Simulation summary

Within DD-r2SCANH with spin-orbit coupling, trigonal As2 O7 Tl4 (P-3m1) is found to have an excess of the least direct gap over the band gap by DD-r2SCANH of 0.30 eV.